GGA-PBEsol gives a Rh-on-Pt substitution (RhPt) in PtNi3CuAl3 in P4mm (1 in every 4 substituted) a N(E) within ~0.4 eV of E_F of 0.438 states/eV per atom.
PET-OMAD-S (machine-learned potential) gives a neutral Zn vacancy in SrAg2Zn in R3m (32-atom cell, from the pure elements) an energy of formation of 0.70 eV.
HSE06+D3 gives a sheet of InGa3Te2Se2 in Cm (1 layer) a mean nearest-neighbour distance of 2.548 angstrom, a height difference Δz between the highest and lowest atoms of 5.170 angstrom, a cell length a of 3.976 angstrom and a b of 6.896 angstrom.
N12 predicts that CaMgCo3O8 in Cm has a total magnetic moment per atom of 0.23 μB per atom.